Calculated properties

pristine copper (111) substrate, surface Cu atom (bonded to 9 Cu, and to N of the adsorbate; 0.1 Å above the adsorbate-free surface's top heavy atom; one of 4 alike) beside the adsorbed product of the step N2H4 → NH2* + NH2* (N2H4 dissociates at its N-N bond), coverage 1.14 per nm²; r²SCAN+rVV10 (remark: the product may have lower forms); shortest bond length Cu-Cu 2.48 Å; longest bond length Cu-Cu 2.60 Å; bond length Cu-N (to the adsorbate) 1.96 Å
Al substituting for Ni at the coincidence interface of Pnma NiSi(010) with two sheets of graphene, substituting on the most compressed Ni site, one solute atom per 1.13 nm², matched at 4:21 surface cells, rotated by 12.6°, graphene strained by 2.4% and 1%; r²SCAN+rVV10 (remark: not checked against measurements; an idealized interface, with no sites tried inside the graphene); segregation energy from a substitutional site in bulk NiSi (negative if bound) -0.73 eV
a 4-atom Mg cluster on monolayer h-BN, lowest form found, unreacted with the surface; PBEsol (remark: the same calculation in r2SCAN+rVV10 missed its lab check; a larger cell may hold a lower, longer shape); binding energy per atom against isolated adatoms (positive if bound) 0.43 eV; energy to detach one atom as an isolated adatom 1.03 eV; energy per atom relative to the bulk metal 1.22 eV; binding energy per atom against free atoms (positive if bound) 0.50 eV; energy to split into adsorbed clusters of 2 and 2 atoms 1.37 eV
SiMe4 adsorbed on fluorinated bixbyite In2O3(111), with 3.4 bridging F per nm², coverage 0.56 per nm², intact; HSE06-D3//r²SCAN+rVV10 (remark: not checked against measurements); adsorption energy (negative if bound) -0.79 eV
2H-MoSe2 (space group P63/mmc), Ba on Mo's site; DD-RSH-CAM; transition level above valence band (-1/-2) 0.90 eV; transition level below conduction band (-1/-2) 0.49 eV
clean C54-TiSi₂(001) slab, N atom (bonded to 2 C, and to Ti of the surface; one of 2 alike) of intact adsorbed Sn(NMe2)4, coverage 0.64 per nm²; r²SCAN on r²SCAN+rVV10 geometries (remark: the thin slab distorts; the surface is metastable, as it has a lower form; partly dissociated, with a bond stretched by over 18%; at best metastable, as a reacted form is lower); Bader charge of N (ground state) -1.29 e; Bader charge of N (with the core hole, counting its charge) -1.22 e; adsorbate's gain of Bader electrons with the core hole (which overstates the charge transfer) 0.62
gaseous LaMeCl2, name: dichloro(methyl)lanthanum; G0W0@ωB97X-D3(BJ)//ωB97X-D3(BJ) (remark: not checked against measurements); binding energy of occupied level 1 (counted from the highest, with levels of like energy grouped) 9.1 eV; binding energy of occupied level 2 (counted from the highest, with levels of like energy grouped) 11.1 eV; binding energy of occupied level 3 (counted from the highest, with levels of like energy grouped) 11.3 eV; binding energy of occupied level 4 (counted from the highest, with levels of like energy grouped) 11.5 eV; binding energy of occupied level 5 (counted from the highest, with levels of like energy grouped) 11.9 eV; binding energy of occupied level 6 (counted from the highest, with levels of like energy grouped) 13.5 eV
the gas-phase oxidative addition Ir(acac)(cod) + SiH2Cl2 → Ir(SiH2Cl)(acac)(cod)Cl, acac: acetylacetonate, cod: 1,5-cyclooctadiene; PBE0-D3(BJ)//ωB97X-D3(BJ) (remark: the same calculation in ωB97M-V missed its lab check on transition metals' reaction enthalpies); reaction enthalpy at 298 K -21.8 kJ/mol
the reaction SiH3Cl* → SiH3* + Cl* on Ni/Si-terminated NiSi(111) precovered with 0.6 iPr-dad per nm², 1.54 nm² cell, iPr-dad: 1,4-diisopropyl-1,4-diazabutadiene; optB88-vdW//rev-vdW-DF2 (remark: the same calculation in rev-vdW-DF2 missed its lab check on clean surfaces' barriers; the clean surface was searched harder than the layer; the saddle is mainly another motion than the bond's breaking; the clean surface's cell may differ in width; further bonds break past the saddle); energy of the transition state less that on the clean surface, both relative to the gas -0.37 eV
non-crystalline In–Ga–Zn oxide with [In]:[Ga]:[Zn] = 5:1:3, O atom (bonded to 2 In and 2 Zn; 3.32 Å from the defect) at an O vacancy with one H 2.4 Å away (charge -1; as H on metal; the missing O was bonded to 2 In, 1 Ga and 1 Zn; the metals nearest to the vacant site are In at 1.5 Å, In at 1.8 Å, Zn at 2.6 Å, Ga at 2.9 Å and Zn at 3.7 Å); HSE06 on r²SCAN geometries (remark: such values missed their lab check; a learned potential made the glass; it may ionize in a larger cell; metals trap two of the electrons, and in HSE06 such forms are almost never as stable as charge +1); quadrupole coupling C_Q of ¹⁷O -2.41 MHz
amorphous GaZnO_x (Ga/Zn = 5/1), nearest metal to an H on metal at interstitial H (charge -1); r²SCAN ΔSCF (remark: not checked against measurements; a learned potential made the glass; without the cell's charged background, about 0.2 eV higher per unit of positive charge; some sites include a lasting rearrangement of the glass; most sites probably have a lower form); core-level Ga 2p binding-energy shift (relative to its element's mean in the defect-free film, mean over 26 sites where that is Ga) -0.22 eV; core-level Ga 2p binding-energy shift (relative to its element's mean in the defect-free film, lowest of 26 sites where that is Ga) -0.73 eV; core-level Ga 2p binding-energy shift (relative to its element's mean in the defect-free film, highest of 26 sites where that is Ga) 0.27 eV; core-level Ga 2p binding-energy shift (relative to its element's mean in the defect-free film, mean over the 11 sites where it's bonded to 3 O and 1 H) -0.02 eV; core-level Ga 2p binding-energy shift (relative to its element's mean in the defect-free film, mean over the 13 sites where it's bonded to 4 O and 1 H) -0.35 eV; core-level Zn 2p binding-energy shift (relative to its element's mean in the defect-free film, mean over 6 sites where that is Zn) 0.03 eV
substitutional F at the O site in amorphous InGaZnO₄, at an O site originally bonded to Ga at 1.90 Å, Zn at 2.13 Å, In at 2.18 Å, In at 2.25 Å; HISS (remark: a learned potential made the glass; not checked against measurements; one site in one model); Fermi level, counted upwards from the conduction band minimum, at which the ion takes two electrons and parts into a neutral O vacancy and a distant ion (charge +1) 0.37 eV
intact Si-O bond near the interface of m-HfO₂(001) on amorphous SiO₂, 0.6 Å into the amorphous SiO2 from interface 2, total charge 0, reaction: Si-O + H2 → Si-H + H-O; HISS + transition-state theory with a kT/h prefactor (remark: one path at one site in one model; the bonds that change differ from those named; not checked against measurements); log10 of the zero-point-corrected forward rate per second (at 125 °C) -28.6; log10 of the zero-point-corrected forward rate per second (at 400 °C) -11.4; log10 of the zero-point-corrected reverse rate per second (at 125 °C) 1.3; log10 of the zero-point-corrected reverse rate per second (at 400 °C) 6.3
α-alumina, Re_Al, charge -1, spin 1/2, about C1 symmetry, nucleus: Al with 6 O at 1.85 to 2.00 Å, 3.55 Å from the atom with the most spin; HSE06 (remark: the isotropic part lacks core polarization); principal ²⁷Al hyperfine value (smallest in size) 16.6 MHz; principal ²⁷Al hyperfine value (middle in size) 16.8 MHz; principal ²⁷Al hyperfine value (largest in size) 20.6 MHz
rhombohedral yttrium oxyfluoride (space group R3̄m), vanadium substitutional on yttrium, with the pure elements as reservoirs; HSE06 (remark: a hybrid suits this metal reservoir poorly; not checked against measurements); formation energy with Fermi level at valence band top (charge -2) 14.52 eV; formation energy with Fermi level at valence band top (charge -3) 20.94 eV
HCOOH* dissociation into HCO* and OH* on Rh(211) with 9.4 preadsorbed CO per nm², 1.07 nm² cell; r²SCAN+rVV10//rev-vdW-DF2 (remark: the same calculation in rev-vdW-DF2 missed its lab check on clean surfaces' barriers; the slab's lower magnetic state isn't used); activation barrier from the adsorbed reactant 1.78 eV; reverse activation barrier from the separately adsorbed products 1.45 eV; energy of the transition state relative to the gas-phase reactant 0.76 eV; energy of the transition state less that on the clean surface, both relative to the gas 1.35 eV
monoclinic zirconia, Mo_Zr, in its lowest form at each charge; r²SCAN (remark: not checked against measurements); relaxation volume (charge +1, Fermi level at the valence band top) -5.3 Å³; relaxation volume (charge +1, Fermi level at the conduction band bottom) -5.2 Å³
HBr/TiO₂(110) (rutile, 7.8 molecules nm⁻² adsorbed on the clean surface), removal of one surface atom as H2O(g), 1.15 nm² cell; r²SCAN+rVV10 (remark: not checked against measurements; a rebuilt layer, which a real surface needn't reach; an upper bound; sensitive to the slab's thickness); removal energy (at the easiest site found, with any ligands taken from the surface) 0.78 eV
polar orthorhombic hafnium oxide (space group Pca2₁), N_O–N_O pair, in its lowest form at each charge; HSE06 (remark: the spin is unsure; not checked against measurements); transition level above valence band (+2/+1) 2.28 eV; pressure coefficient of the transition level's height above the valence band (+2/+1) -14 meV/GPa; pressure coefficient of the transition level's depth below the conduction band (+2/+1) 23 meV/GPa
aluminum nitride, Alᵢ, net spin 1 μB at charge 0 and 0 μB at charge -1, in a metastable form at charge -1; HISS (remark: such barriers missed their lab check, and real ones can be far lower); classical capture barrier from the configuration-coordinate curves (electron capture at charge 0) 0.00 eV; Marcus capture barrier (electron capture at charge 0) 0.01 eV
initially bare Ge(100), with buckled dimers (p(2×2)), then modified (added HF: 1.6 per nm²), recoil ejection of GeF from the surface, kick along the outward normal to the group GeF as a whole, which has 3 Ge-Ge bonds to the surface and whose Ge lies 1.68 Å below the highest atom, 1.28 nm² cell at 0 K; r²SCAN+rVV10 on r²SCAN geometries (remark: the same calculation in r2SCAN missed its lab check on differences between elements' cohesive energies); frozen-atom removal energy (to take neutral GeF far away with every atom frozen) 5.09 eV
the aqueous oxidation of the Si-H bond of Si(SiH3)2(OH)-H (a cluster model of silicon) by peracetic acid with HF, 3 further explicit waters, etchant at 1 mol/L, its parts already together, multistep oxidation; ωB97M-V/SMD//B3LYP-D4 (remark: this method missed its lab check); electronic energy of the product complex relative to the separated reactants -505.6 kJ/mol
amorphous In-Ga-Zn oxide (In:Ga:Zn = 1:2:1), In atom (bonded to 6 O at 2.07 to 2.38 Å), defect-free, quenched sample 6; r²SCAN (remark: such values missed their lab check, which had only other elements; a learned potential made the glass); quadrupole coupling C_Q of ¹¹⁵In -215 MHz; field-gradient asymmetry η 0.29
ordered Mg₀.₅Zn₀.₅O (space group Pmc2₁), W_Mg, an ordered alloy; DD-RSH-CAM; zero phonon line (hole capture at charge +2) 2.97 eV; relaxation energy (hole capture at charge +2) 1.32 eV; mean phonon energy (hole capture at charge +2) 78 meV; lower bound on the Huang Rhys factor (hole capture at charge +2) 17.0; classical barrier to nonradiative capture (hole capture at charge +2) 0.51 eV; emission peak if radiative (hole capture at charge +2) 1.65 eV
thermal ALD of CuAl on Al/Cu-terminated η2-CuAl(001) (axes b < c < a) from Cu(hfac)2, then AlH3(N(CH3)3), doses: 10 Pa for 2 s then 100 Pa for 10 s, with 5 s purges, hfac: hexafluoroacetylacetonate; a mean-field microkinetic model on r²SCAN+rVV10//rev-vdW-DF2 (worse than guessing on published processes) (remark: this model missed its lab check; the precursor already loosens a ligand as it lands; the model has no sink for the precursor's carbon, so any that stays limits growth; some by-products' volatility is assumed; saturation is unsure, as dense layers rebuild the surface; the cycles deposit an excess of the co-reactant's metal, off the film's composition, with solid Al2O3 favoured; the co-reactant alone keeps depositing its own metal); net Al growth per cycle (400 °C) 3.2e+06 atoms/nm²; net Cu growth per cycle (400 °C) 0.43 atoms/nm²
carbon (space group Fd3̄m), Ag_C, net spin 1 μB at charge +2 and 2 μB at charge +1; DD-r²SCAN (remark: the spin is unsure; such values missed their lab check); emission width at 0 K (electron capture at charge +2) 0.18 eV
β-silicon nitride, Hg_Si, charge 0, spin 1, about Cs symmetry, nucleus: Si with 4 N at 1.71 to 1.73 Å, 1.73 Å from the atom with the most spin; PBEsol on HSE06 geometries; net spin on the atom (in its Voronoi cell) 0.008 electrons
gallium nitride, In_Ga–Fᵢ pair, charge -1, atom: N with 3 Ga at 1.87 to 1.99 Å, 1 In at 2.13 Å and 1 F at 2.33 Å, 2.1 Å from the defect; r²SCAN; Bader charge of N (ground state) -1.57 e; change in the Bader charge of N (from the perfect crystal) 0.04 e
thermal ALD of Mo on Mo(111) from Mo(PhEt)2, then O2, then H2, doses: 10 Pa for 2 s then 100 Pa for 10 s then 100 Pa for 10 s, with 5 s purges, PhEt: ethylbenzene; a mean-field microkinetic model on rev-vdW-DF2 (worse than guessing on published processes) (remark: this model missed its lab check; the precursor already loosens a ligand as it lands; the model has no sink for the precursor's carbon, so any that stays limits growth; saturation is unsure, as dense layers rebuild the surface; no growth of Mo, with solid MoO2 favoured; that may be false, as this functional puts deposition too far uphill; the lack of growth may be false, as a ligand can't leave in the model); net Mo growth per cycle (200 °C) 0.00 atoms/nm²
gas-phase protolysis TaH3Cp2 + CH3SH → TaH3(CH3S)Cp + CpH; ωB97M-V//ωB97X-D3(BJ); Eckart tunneling factor at the highest transition state (100 °C) 1.7; Eckart tunneling factor at the highest transition state (200 °C) 1.4; Eckart tunneling factor at the highest transition state (300 °C) 1.2; Eckart tunneling factor at the highest transition state (400 °C) 1.2
non-crystalline In–Ga–Zn oxide with [In]:[Ga]:[Zn] = 1:1:4, O atom (bonded to 1 In and 2 Zn at 1.89 to 2.09 Å), defect-free, quenched sample 5; r²SCAN (remark: such values missed their lab check; a learned potential made the glass); quadrupole coupling C_Q of ¹⁷O 2.20 MHz; field-gradient asymmetry η 0.28
LaF₃(0001), ligand transfer F* + SiBr(CH3)3 → Br* + SiF(CH3)3, which hands Br to a top La atom (originally bonded to 9 F), 1.33 nm² cell; r²SCAN+rVV10; zero-point correction to the activation barrier (from the adsorbed state) 0.02 eV; zero-point correction to the transition-state energy (relative to the separated reactants) 0.05 eV; zero-point correction to the adsorption energy before reaction 0.03 eV; zero-point correction to the reaction energy (from the separated reactants to the separated products) 0.01 eV